PET-OMAD-S (machine-learned potential) predicts that Ga3In5O12 [P1, no. 1] (+2% biaxial strain in the (001) plane) has an average volume per atom of 11.4 A^3/atom.